Computed values

At the HSEsol level, a two-dimensional crystal of ordered W0.5Mo0.5S2 shows a calculated minimum direct energy gap of 2.409 eV.
According to SevenNet-0+D3(BJ) (machine-learned potential), SnSiO4 in F-43m has a G_VRH of 23.31 GPa, an isotropic Young's modulus in the Voigt–Reuss–Hill (VRH) scheme of 65.06 GPa, a C11 of 120.0 GPa, a C12 of 95.82 GPa, a C44 of 36.14 GPa and a Voigt-Reuss-Hill Poisson ratio ν_VRH of 0.396.